Simulation summary

The (100) surface of Co4Ni5 in I4/mmm, no. 139 (3.7 Å film) was studied in hybrid DFT (HSE06), where its magnetic moment equals 1.33 μ_B/atom.

Within DFT-PBEsol, the (11-20) surface of MoRu4Co in P-6m2 (4.0 Å film) is found to have a magnetic moment of 0.21 μ_B/atom.

The (100) surface of MgSnFeF6 in C2 (7.9 Å film) was studied in hybrid DFT (HSE06), where its magnetic moment equals 0.44 μ_B/atom.

A slab model of the (10-10) surface of Ti2ZnN (about 13 Å thick, with Cr for the outermost Ti) was studied in DFT (r2SCAN), where its magnetic moment equals 0.36 μ_B/atom.

Within DFT (r2SCAN), the (100) surface of RbK2OsO4 in I-4m2, no. 119 (12.7 Å film) is found to have a magnetic moment of 0.12 μ_B/atom.

The (10-10) surface of Fe2CoNi3 in P-3m1, no. 164 (8.5 Å film) was studied in hybrid DFT (HSE06) (remark: doubtful: the cells may be in different spin or electronic states, so their differences needn't come from the stated change), where its magnetic moment equals 1.80 μ_B/atom.

Within DFT (LDA), the (11-20) surface of KIrF6 in R-3m (7.6 Å film) is found to have a magnetic moment of 0.25 μ_B/atom.

Sr2FeO3 in Immm was studied in r2SCAN+rVV10, where its magnetic moment equals 0.66 μ_B/atom.

FeCoNi3 in R3m, no. 160 was studied in DFT-PBEsol, where its magnetic moment equals 1.21 μ_B/atom.

Within DFT-PBEsol, the (111) surface of L12 CrPt3 (4.5 Å film) (remark: doubtful) is found to have a magnetic moment of 0.62 μ_B/atom.

The (001) surface of ScMnGe in P4/nmm (13.4 Å film) was studied in HSE03, where its magnetic moment equals 1.25 μ_B/atom.

Within DFT (r2SCAN), TiCu2 in P6_3/mmc, no. 194 is found to have a magnetic moment of 0.56 μ_B/atom.

Within TASK, CrSn2 in Fddd (remark: not the ground state) is found to have a magnetic moment of 1.25 μ_B/atom.

Within DFT (r2SCAN), the (10-11) surface of Tl2CrF6 in P-3m1, no. 164 (10.4 Å film) is found to have a magnetic moment of 0.22 μ_B/atom.

Within DFT-PBEsol, the (111) surface of Co3Ni in Pm-3m (10.0 Å film) is found to have a magnetic moment of 1.43 μ_B/atom.

Within DFT-PBEsol, the (10-10) surface of VIrGa in P-62m, no. 189 (6.2 Å film) is found to have a magnetic moment of 0.35 μ_B/atom.